First-principles data

4H-SiC (P63mc), Al on Si's site next to a vacancy of C, 4H polytype, charge -2, Cs symmetry
functional: r2SCAN
mean distance from Al to 3 C neighbours (for the defect's Al): 2.067 Å
net spin moment: 1 μB